DFT results

crystal & symmetry & case & method & remark & result \\
\hline
Li2PbNAs & P4/mmm & -1% biaxial strain in the (001) plane & optB88-vdW & - & theoretical energy gap 0.0 eV \\
Li2GeWO6 & P4/m & on the lattice of Li2PbWO6 & HSE06 & - & theoretical lowest direct band-gap energy E$_{dir}$ 2.667 eV \\
lithium aluminum ditelluride (LiAlTe$_{2}$) & R$\bar{3}$m, no. 166 & - & PBE & - & unit cell dimension a 4.040 Å; c-axis lattice parameter 20.97 Å; calculated density 4.859 g/cc; nearest-neighbor distance averaged over all atoms 2.870 Å \\
Cd$_{6}$SSe$_{5}$ & P3m1, no. 156 & - & LAK & doubtful: it includes the strain energy of another functional's geometry & heat of formation -0.8 eV per atom \\
Ag2ClBr & Imma & - & GFN1-xTB (tight binding) & - & energy relative to the R$\bar{3}$m ordering 5.022 meV atom⁻¹ \\
SnPS$_{3}$ & - & 2D slab & HSE06@PBE & - & E$_{vac}$ − E$_{CBM}$ 4.0 eV \\
ordered W$_{0.5}$Mo$_{0.5}$S$_{2}$ & - & 2D slab, -1% equibiaxial in-plane strain & PBE & - & ionisation energy 5.8 eV \\
Fe-Co-Mn compound Fe$_{2}$Co$_{7}$Mn & P3m1, no. 156 & - & PET-OMat-S (machine-learned potential) & - & Hill shear modulus 80.99 GPa; modulus of elasticity (Hill average) 181.0 GPa; stiffness matrix element C11 226.9 GPa; stiffness matrix element C12 69.31 GPa; stiffness matrix element C13 -8.66 GPa; stiffness matrix element C33 175.7 GPa \\
ordered Sn$_{0.0625}$Si$_{0.4375}$Ge$_{0.5}$ & Pm, no. 6 & - & PET-OMat-S (machine-learned potential) & - & average volume per atom 23 A^3/atom \\
CSn$_{2}$ & Imma, no. 74 & - & LDA & - & average volume per atom 20 A^3/atom \\
Ru6Rh7Co & P3m1 & -1% biaxial strain in the (0001) plane & PBE & - & theoretical energy gap 0.0 eV \\
Pt$_{2}$Pd$_{2}$GeSi & Pmmm, no. 47 & - & SevenNet-l3i5 (machine-learned potential) & - & average volume per atom 16 A^3/atom \\
magnesium cadmium zinc oxide (MgCdZn$_{2}$O$_{4}$) & P3m1, no. 156 & (0001) in-plane biaxial strain of -0.75% & PBEsol & - & average volume per atom 13 A^3/atom \\
B2 W$_{0.5}$Mo$_{0.5}$ & - & uniaxial [111] strain of -4.5%, laterally clamped & PBE & - & mean density of states in a window of roughly ±0.2 eV centred on E$_{F}$ 0.514 states/eV per atom; E$_{strain}$ 51.76 meV atom⁻¹; longitudinal stress in uniaxial tension (+) or compression (−) -24.54 GPa \\
SrSiN$_{2}$ & P4/nmm, no. 129 & - & optB88-vdW & - & stiffness matrix element C11 199.4 GPa; stiffness matrix element C12 199.8 GPa; stiffness matrix element C13 59.55 GPa; stiffness matrix element C33 221.6 GPa; stiffness matrix element C44 64.21 GPa \\
TaSbO$_{5}$ & Pm, no. 6 & +1.6% biaxial strain in (100), no Poisson relaxation & LDA & - & nearest-neighbor distance averaged over all atoms 1.935 Å; shortest center-to-vertex distance in the Sb coordination polyhedron 1.938 Å; d$_{max}$ from Sb to its first coordination shell 2.126 Å \\